Computed values

| compound | symmetry | case | theory | remark | result |
|---|---|---|---|---|---|
| intermetallic Ta₂MnPt₉ | P4/mmm | - | PBEsol | - | bulk modulus K 267 GPa |
| Mg2CdY3Cu3 | Amm2 | -2.25% biaxial strain in the (001) plane | HSE06 | - | volume 21.0 Å3/atom |
| ordered Pb₃Cd₂Se₂Te₀.₅S₂.₅ | Pm | uniaxially strained by -4.5% along [100] | r²SCAN | - | volume 25.5 Å3/atom |
| Cs₂AsGeH | P2₁/m | - | vdW-DF-cx | - | computed minimum vertical band gap 0.372 eV |
| SnPb2STe2 | C2/m | C2/m order | r²SCAN | - | ΔEf -0.44 eV atom⁻¹ |
| Fr9Bi2Sb | Immm | -0.75% biaxial strain in the (010) plane | HSE06 | - | a-axis lattice constant 6.713 Å; lattice constant b 9.697 Å; lattice constant c 20.16 Å; theoretical density 6.446 g cm⁻³; mean nearest-neighbour (NN) spacing 4.106 Å; minimum first-shell coordination distance d_min of Fr 4.076 Å |
| Sc₄SbTe₄ | C2/m | uniaxially strained by -1% along [001] | PET-OMAD-S (machine-learned potential) | - | volume 26.6 Å3/atom |
| Pb₂Ca₂SbBiSe | I4mm | - | HSE06 | - | volume 34.1 Å3/atom |
| intermetallic Ti₂VMo₂ | R3̄m | at 4 GPa | PBEsol | - | volume 14.7 Å3/atom |
| ordered Hg₀.₂₅Zn₀.₇₅Se₀.₅Te₀.₅ | R3m | - | r²SCAN | - | a-axis lattice constant 4.239 Å; lattice constant c 42.01 Å; theoretical density 6.171 g cm⁻³; mean nearest-neighbour (NN) spacing 2.554 Å |
| ScSiTe₃ | P3̄1m | - | rVV10 | - | ΔEf -0.64 eV atom⁻¹ |
| cobalt platinum germanide Co₃PtGe₄ | C2/m | - | SevenNet-0 (machine-learned potential) | without LO-TO splitting | ω_max(Γ) 255 cm-1 |
| sodium mercury manganese chloride Na₂HgMnCl₆ | R3 | - | rMS-RPBEl | - | conduction-band effective mass 0.56 mₑ |
| CdZnSiO4 | P2/m | - | PBEsol | - | conduction-band effective mass 0.24 mₑ |
| Nb₄CO₂N | P4/mmm | - | PBEsol+DMFT | - | computed energy band gap 0.00 eV |
| ordered Mg₀.₅Cd₀.₂₅Zn₀.₂₅Te | Cm | - | PET-MAD-S 1.6 (machine-learned potential) | - | bulk modulus K 38 GPa |
| intermetallic Ti₂CoAg | I4/mmm | - | PBEsol | - | volume 14.7 Å3/atom |
| BaAg2GeSe2Te2 | Fmm2 | - | PET-OMAD-S (machine-learned potential) | - | ΔEf -0.56 eV atom⁻¹ |
| Cs₂CdGeTe₄ | I4̄2m | - | HSE06 | - | volume 40.0 Å3/atom |
| intermetallic MnFeCo₆ | Cmmm | - | BEEF-vdW | - | electronic density of states near the Fermi level (within about 0.4 eV) 1.379 states/eV per atom; spin polarisation near the Fermi level -19.21 %; maximum local spin moment 2.202 μ_B |
| intermetallic ZrMnIr | Imma | (001) in-plane biaxial strain of +1.5% | r²SCAN | - | net spin moment 0.00 Bohr magnetons per atom |
| CO₂ phase III | - | - | HSE06+D3 | - | softest optical mode frequency at q = 0 (negative if unstable) 58.90 cm-1 |
| C5H8BrIN2OTe | P-1 | - | LDA | doubtful | hole effective mass mh* harmonically averaged over directions 3.365 mₑ |
| tin niobium nitride Sn₃NbN | Pm3̄m | - | PBEsol | - | electronic density of states near the Fermi level (within about 0.2 eV) 0.680 states/eV per atom |
| Cr6Al2GaB6 | C2/m | +1% biaxial strain in the (100) plane | PET-MAD-S 1.6 (machine-learned potential) | - | strain-induced change in total energy 2.787 meV/atom; average of the two in-plane principal stresses (tension taken as positive) 4.697 GPa |
| CuAgSi4Sb6 | Cm | - | SG4 | - | ΔEf 0.23 eV atom⁻¹ |
| orthorhombic Cu₂GeSe₃ | - | - | r²SCAN | - | distance from germanium to the furthest atom in its first coordination sphere 2.505 Å |
| barium uranium lithium sulfide Ba₂ULi₂S₅ | C2/m | - | PBEsol | without LO-TO splitting | ω_max(Γ) 452 cm-1 |
| intermetallic Co₅CuAl₄ | P4/mmm | - | PBEsol | - | ΔEf -0.44 eV atom⁻¹ |
| TiSHCl | R3m | - | HSE06+D3 | - | volume 14.6 Å3/atom |
| C10H12Br2CuN4O2 | P-1 | at 2 GPa | Hartree-Fock | - | maximum local spin moment 0.891 μ_B |
| intermetallic MnNi₅Ga₆ | Immm | (001) in-plane biaxial strain of +1% | r²SCAN | not the ground state; doubtful: it relaxed to a cell whose proportions differ from the given one's by over 8% | net spin moment 0.30 Bohr magnetons per atom |